First-principles data

Q: What does PBE+SOC give for orthorhombic SiSn (Pmma, no. 51) (-3.6% biaxial strain parallel to (100))?
A: The theoretical energy gap is 0.00 eV.

Task: estimate the LDA result for a sheet of GeBiSbTe4.
Answer: frequency of the lowest Γ-point optical mode (negative values denote imaginary frequencies) 32.58 1/cm

Q: What does MACE-MPA-0 (machine-learned potential) give for orthorhombic CdInGaTe4 (P222, no. 16)?
A: The frequency of the lowest Γ-point optical mode (negative values denote imaginary frequencies) is 40.13 1/cm.

Task: estimate the PBEsol result for monoclinic CrTiCN (Cm, no. 8) (+2.4% biaxial strain parallel to (001)).
Answer: d_max from Cr to its first coordination shell 2.123 Å and lattice strain perpendicular to the (001) planes -1.361 %

Task: estimate the PBEsol result for a sheet of HfSn3Se6S2 (remark: doubtful: the gap is so narrow that the bands may be inverted).
Answer: electron effective mass m* 0.36 m0

Task: estimate the EAM (force field) result for tetrataenite (FeNi) (-1% axial strain in the [110] direction).
Answer: frequency of the lowest Γ-point optical mode (negative values denote imaginary frequencies) 358.6 1/cm

Task: estimate the PET-OMAD-S (machine-learned potential) result for rhombohedral HgIn (R-3m, no. 166) (+1.2% biaxial strain parallel to (0001)) (remark: without LO-TO splitting).
Answer: highest phonon wavenumber at q = 0 (without LO–TO splitting) 130 1/cm

Q: What does PET-OMat-S (machine-learned potential) give for trigonal HfZrNbN3 (P3m1, no. 156) (+1.6% biaxial strain parallel to (0001))?
A: The strain energy E_s is 6.559 meV atom⁻¹ and the mean in-plane stress σ_∥ (positive = tensile) is 5.737 GPa.

In the lab, Cu2S (P21/c) shows a hole mass of 1.7 m_e (approximate, p-type bulk).
Task: estimate the PBEsol result for tetragonal Cu2S (+1% axial strain in the [110] direction) (remark: doubtful).
Answer: directionally averaged hole effective mass (harmonic mean) 0.944 m0

Q: What does PET-OMAD-S+D3(BJ) (machine-learned potential) give for monoclinic InGaAl2N4 (Cm, no. 8) (-0.8% biaxial strain parallel to (001))?
A: The strain energy E_s is 1.471 meV atom⁻¹ and the mean in-plane stress σ_∥ (positive = tensile) is -2.538 GPa.

Task: estimate the mBJ result for rhombohedral Ga2InN3 (R3, no. 146).
Answer: directionally averaged hole effective mass (harmonic mean) 0.536 m0

Experiment gives TiO2 (anatase, I41/amd) a smallest direct gap of 3.5 eV.
Q: What does rSCAN give for fluorite TiO2?
A: The theoretical minimum direct band gap is 2.228 eV.

Task: estimate the LDA result for tetragonal CaTaO3 (I4/mcm, no. 140) (in the unit cell of CaRuO3).
Answer: near-Fermi-level density of states (DOS, window half-width ≈ 0.2 eV) 0.248 states/eV per atom

Q: What does PET-OMAD-S (machine-learned potential) give for wurtzite CdSe (P63mc) (on the lattice of CdS) (remark: without LO-TO splitting)?
A: The highest phonon wavenumber at q = 0 (without LO–TO splitting) is 231 1/cm.

Q: What does vdW-DF give for tetragonal KAgCl2 (P4/mmm, no. 123)?
A: The heat of formation is -1.52 eV atom⁻¹.

Task: estimate the PBE result for tetragonal Sr3Ti2SnO9 (P4/mmm, no. 123) (+4.5% biaxial strain parallel to (001)).
Answer: theoretical energy gap 1.65 eV

Task: estimate the RPBE result for hexagonal Al2Ta (P6/mmm, no. 191).
Answer: frequency of the lowest Γ-point optical mode (negative values denote imaginary frequencies) 112.3 1/cm

Task: estimate the revPBE result for hexagonal WMoTe4 (P-6m2, no. 187).
Answer: electron effective mass m* 0.47 m0

Task: estimate the r2SCAN result for ZrHfO4 (P4/mmm) (on the lattice of ZrTiO4).
Answer: theoretical minimum direct band gap 4.099 eV

Task: estimate the PBE+U result for cubic Ba2CrAsO6 (Fm-3m, no. 225).
Answer: unit-cell edge length a 7.967 Å

Task: estimate the PBE result for rhombohedral Cd2SeTe (R3m, no. 160) (remark: doubtful: the gap is so narrow that the bands may be crossed or inverted).
Answer: theoretical energy gap 0.14 eV

Task: estimate the PBEsol result for rhombohedral Ti3VO6 (R3, no. 146) (+2.25% axial strain in the [11-20] direction).
Answer: max. atomic spin moment m_s 1.597 μ_B, strain energy E_s 3.220 meV atom⁻¹ and axial stress under uniaxial loading (tensile positive) 4.783 GPa

Q: What does Tersoff (force field) give for rhombohedral Ge9Si (R3m, no. 160) (-1% biaxial strain parallel to (0001))?
A: The atomic volume is 22.0 Å^3/atom.

Task: estimate the revPBE+D3(BJ) result for anatase-type SnO2 (+2.4% biaxial strain parallel to (001)).
Answer: directionally averaged hole effective mass (harmonic mean) 2.631 m0, strain energy E_s 10.71 meV atom⁻¹ and mean in-plane stress σ_∥ (positive = tensile) 4.997 GPa